First-principles data

crystal	symmetry	functional	shear modulus [GPa]	Young's modulus (Y) [GPa]	Poisson's ratio	theoretical density [g/cm^3]	bulk modulus (K) [GPa]	A^U	experiment
cubic perovskite AgNiF$_3$	-	r2SCAN+U	36.8	98.6	0.34	6.03	103	1.2	-
Rh$_8$SnSb$_2$	#71	r²SCAN	73.6	196	0.33	11.1	197	0.93	-
YScPt6	P4/mmm	r²SCAN	83.5	220	0.32	16.4	200	0.23	-
K2Al2O(OH)6	Aea2	r²SCAN	16.3	42.1	0.29	2.19	33.5	1.4	K2Al2O(OH)6 (phase not stated): density 2.13 g/cm³ (298 K)
TiMoB$_4$	#71	r²SCAN	228	543	0.19	6.04	289	0.20	-
NiB2O4	C2/c	r2SCAN+U	125	313	0.25	4.46	207	0.39	-
LaInGeS$_4$	#4	r2SCAN+rVV10	14.2	35.1	0.23	4.16	21.2	0.89	-
6R-TaS$_2$	#160	r2SCAN+rVV10	36.3	88.5	0.22	7.00	38.7	4.5	TaS2 (hexagonal): density 6.86 g/cm³ (298 K)
Bi$_2$ZnS$_4$	#227	r2SCAN+rVV10	23.8	64.1	0.35	5.88	69.9	0.06	-
PN$_4$H$_8$I	#125	r2SCAN+rVV10	5.0	13.3	0.33	2.20	10.7	3.2	-
TiV4W	F-43m	r²SCAN	34.3	97.3	0.42	8.44	203	0.35	-
Y$_3$SbO$_3$	#12	r²SCAN	48.8	127	0.30	5.59	106	0.11	-